{"formula": "zinc-blende SiC", "case": "Be atom occupying a C lattice site (Be_C), 1×10^20 uncharged defects per cm³, each with 2 unpaired electrons", "xc": "PBEsol (partly with r²SCAN force constants) + T-matrix and Boltzmann transport", "remark": "the same calculation in r2SCAN missed its lab check; leaves out scattering by the defect's spin or reorientation; may not be converged in the phonon mesh; from a small supercell, whose images affect the defect strongly", "300 K lattice thermal conductivity with phonon MFPs boundary-limited to 20 nm [W m-1 K-1]": 26.0, "300 K lattice thermal conductivity with phonon MFPs boundary-limited to 100 nm [W m-1 K-1]": 49.1, "300 K lattice thermal conductivity with phonon MFPs boundary-limited to 1000 nm [W m-1 K-1]": 70.6}